HSE06, as a correction to r²SCAN+rVV10 run on γ-In2Se3, (11-20) slab (remark: a learned potential puts a cut that couldn't be used 0.11 J/m² lower) finished: E_vac − E_VBM (HSE06) = 6.31 eV, EA (HSE06) = 4.34 eV; vs expt.: In2Se3 (α): electron affinity = 3.6 eV (nanostructure, 57 nm thick nanosheet)